Simulation summary

| crystal | symmetry | case | theory | remark | result |
|---|---|---|---|---|---|
| CHCCHC(C)CHC on Ru(10-11) | - | - | rev-vdW-DF2 | - | closest C(ads)–Ru(surf) contact 2.07 angstrom; maximum C-C bond length within the adsorbate 1.49 angstrom |
| gaseous W(CO)4(OH2) | - | name: aquatetracarbonyltungsten | binary-encounter-Bethe (BEB) theory on Hartree-Fock orbitals with an ωB97M-V threshold | not checked against measurements; Hartree-Fock's electronic state may differ from DFT's | total cross section for ionization by electron impact at 50 eV 17.1 Å²; total cross section for ionization by electron impact at 70 eV 18.6 Å²; total cross section for ionization by electron impact at 100 eV 18.7 Å²; total cross section for ionization by electron impact at 200 eV 15.6 Å²; total cross section for ionization by electron impact at 500 eV 9.59 Å²; total cross section for ionization by electron impact at 1000 eV 5.93 Å² |
| rhombohedral LaAlO3 | #167 | N_{i} migration, path: the lowest for long-range travel, charge -1 | r2SCAN | not checked against measurements | diffusion energy barrier 1.18 eV |
| gaseous SnF4(py)⁺ | - | doublet, in loosely held pieces, cation of: tetrafluoro(pyridine)tin | ωB97X-D3(BJ) | - | closest Sn-F distance 1.865 angstrom; r(Sn-N) 3.758 angstrom |
| gas-phase dissociative electron attachment e⁻ + C6H5Cl → C6H4Cl (SMILES Clc1[c]cccc1) + H⁻ | - | parent molecule: chlorobenzene | ωB97M-V//ωB97X-D3(BJ) | not checked against measurements | minimum energy thermochemically required for the reaction at 0 K 4.15 eV |
| GeF3⁻ formation by electron attachment to gas-phase GeF3Br with loss of a neutral bromine atom | - | - | ωB97M-V//ωB97X-D3(BJ) | not checked against measurements | minimum energy thermochemically required for the reaction at 0 K -0.53 eV |
| one Mn atom on free-standing monolayer 1H-WSe2 with a vacancy of one W and three of its Se neighbours (cut from the upper face) | - | at the transition state for passing through | r2SCAN+rVV10 | - | out-of-plane position relative to the sheet center plane -0.11 angstrom; Bader charge of Mn 0.78 e; Hirshfeld magnetic moment of Mn 3.68 μB; total spin moment M_tot 3 μB; closest Mn–Se distance 2.37 angstrom; closest Mn–W distance 2.83 angstrom |
| amorphous oxide with a metal composition of In:Ga:Zn = 1:3:6 | - | In atom (neighbours O at 2.06, 2.08, 2.14, 2.23, 2.30 and 2.32 Å; nearest metal Zn at 3.01 Å; 4.32 Å from the defect) at an O vacancy holding two H (charge +1; as two H on metals; the missing O was bonded to 4 Zn; nearest metals Zn at 1.8 Å, Zn at 2.1 Å, Zn at 2.5 Å, Zn at 2.8 Å and Ga at 3.4 Å) | HSE06 on r2SCAN geometries | a learned potential made the glass; the structure isn't a minimum in HSE06; this method's Ga and In couplings were 30 to 70% too small in two measured radicals; the isotropic part lacks core polarization; this form is never the stable one in HSE06 | isotropic ¹¹⁵In HFCC -98.0 MHz; principal value of A(¹¹⁵In) with the smallest magnitude -94.0 MHz; intermediate-magnitude principal value of the ¹¹⁵In hyperfine tensor -100 MHz; ¹¹⁵In hyperfine interaction along the principal axis of strongest coupling -101 MHz |
| β-Si3N4(0001) with 6.0 NH2 and 6.0 NH per nm² | - | surface N atom (bonded to 2 Si, and to Hf of the adsorbate; 1.4 Å below the adsorbate-free surface's top heavy atom) beside the adsorbed product of the step N-H* + Hf(OMe)4 → N-Hf(OMe)3* + MeOH, coverage 0.67 per nm² | r2SCAN ΔSCF on r2SCAN+rVV10 geometries | its lab check passed, but had no case like this; the product may have lower forms | N 1s core-electron binding energy (CEBE) from the adsorbate-free substrate's vacuum level on a scale anchored to one measured line 399.54 eV; XPS chemical shift of N 1s from the substrate component -0.88 eV; initial-state component of the N 1s binding energy shift with respect to the substrate line -0.77 eV; relaxation contribution to the N 1s chemical shift with respect to the substrate peak -0.11 eV |
| wurtzite-structure AlN with 18.8% cation-site occupancy by germanium and 6.25% charge-compensating metal-site vacancies | - | fully relaxed Al36Ge9N48 supercell, one special quasi-random structure | LDA | the same calculation in r2SCAN+rVV10 missed its lab check | basal-plane high-frequency permittivity ε∞,11, 3 ∥ c 4.69; extraordinary component of the high-frequency dielectric tensor, E ∥ c 4.87 |
| baddeleyite-type HfO2 | - | W_{Hf}, M_tot = 2 μ_B at q = -2, M_tot = 1 μ_B at q = -3, metastable state at q = -3 | DD-r2SCAN | one charge is never the lowest (negative U); the same atoms are lower as another defect; such values missed their lab check | structural relaxation energy of the q = -2 state from the atomic positions of the q = -3 state 1.11 eV; Huang–Rhys factor in charge state -2, starting from the geometry of charge state -3 41; effective vibrational energy ħΩ of the charge -2 state along the -2/-3 configuration coordinate 22 meV; effective vibrational energy ħΩ of the charge -3 state along the -2/-3 configuration coordinate 22 meV |
| ZnTe | F-43m | Ge on Zn's site | HSE06 | a charge may not be stable; spin-orbit coupling matters here, and is left out | E(0/2-) - E_VBM 2.32 eV; E_CBM - E(0/2-) 0.00 eV |